DFT results

[HSE06 + Boltzmann transport with a constant mean free path] intermetallic Y₂Au₂Sn (P4₂/mnm), structure optimized with r2SCAN (remark: not checked against measurements): Δρ_⊥/ρ_0 (orbital, averaged over three axes, Bλ = 100 T·nm) = 3.7 %, Δρ_⊥/ρ_0 (orbital, averaged over three axes, Bλ = 1000 T·nm) = 73 %, longitudinal orbital magnetoresistance Δρ/ρ at Bℓ = 100 T nm, averaged over three axes = 1.2 %, longitudinal orbital magnetoresistance Δρ/ρ at Bℓ = 1000 T nm, averaged over three axes = 13 %